Simulation summary

Ru(0001) slab with an ordered (2×2) overlayer of O adatoms in threefold hcp positions (¼ monolayer), surface Ru atom (bonded to 9 Ru, and to N of the adsorbate; 1.1 Å below the adsorbate-free surface's top heavy atom; one of 2 alike) beside intact adsorbed Zr(NMe2)4, adsorbate coverage of 0.99 per nm²
functional: r2SCAN ΔSCF on r2SCAN+rVV10 geometries
remark: its lab check passed, but had no case like this
BE(Ru 3d5/2) relative to the Fermi edge with single-line experimental calibration: 279.68 eV
Ru 3d5/2 binding energy shift relative to the substrate peak: -0.31 eV
initial-state contribution to the Ru 3d5/2 core-level shift relative to the substrate peak: -0.26 eV
final-state (screening) contribution to the Ru 3d5/2 binding energy shift from the substrate line: -0.05 eV

pristine RuAl (110) facet, surface Ru atom (bonded to H, 6 Al and 4 Ru, and to C of the adsorbate; level with the adsorbate-free surface's top heavy atom) beside reacted HfCp(NMe2)3 (split into C11H22HfN3 (on Al and Ru) and H (on Ru)), adsorbate coverage of 1.00 per nm²
functional: RPBE ΔSCF on r2SCAN+rVV10 geometries
remark: its lab check passed, but had no case like this; its calibration, in a metal, may not carry over; other products may be lower
BE(Ru 3d5/2) relative to the Fermi edge with single-line experimental calibration: 278.68 eV

pristine TiN (100) facet, Ru atom (bonded to 4 O, and to N of the surface) of intact adsorbed RuO4, adsorbate coverage of 0.86 per nm²
functional: PBEsol ΔSCF on r2SCAN+rVV10 geometries
remark: its lab check passed, but had no case like this; partly dissociated, with a bond stretched by over 18%; its calibration, in a metal, may not carry over; less sure for a transition metal in a compound
BE(Ru 3d5/2) relative to the Fermi edge with single-line experimental calibration: 280.39 eV